DFT results

* monoclinic HfO2 (P21/c), Sr on Hf's site next to Ti on Hf's site, charge -1, spin 1/2, about C1 symmetry, nucleus: Hf with 7 O at 2.04 to 2.21 Å, 2.16 Å from the atom with the most spin: r2SCAN on HSE06 geometries (remark: this charge is never the stable one; the isotropic part lacks core polarization) A_iso(¹⁷⁷Hf) -11.2 MHz, dipolar ¹⁷⁷Hf hyperfine coupling constant T (A∥ = a_iso + 2T) -0.57 MHz